- Na2Ca6Mn8Si15H3O42(BO3) (P1): r2SCAN+U volume 11.6 Å³/atom
- MgCd2O3 (C2/m): HSE06 computed least direct gap 2.06 eV, computed band gap with spin-orbit coupling 1.84 eV
- Cu2FeS3 (Imm2): r²SCAN bulk modulus 84 GPa
- SrNiO2 (Pnma): the study of doping limits (r2SCAN, against HSE06's band edges) p-type doping limit above the valence-band top -0.60 eV, n-type doping limit below the conduction-band bottom 1.09 eV